Compound, Case, Theory, Remark, ⟨M–O⟩ bond length of 5-coordinated surface O atoms [Å], Average Bader charge of 5-fold coordinated surface O [e]
(100) slab in vacuum with 9 cation layers cleaved from bulk rock-salt MgO (space group Fm-3m), zero adsorbate coverage, r²SCAN+rVV10, not checked against measurements, 2.10, -1.68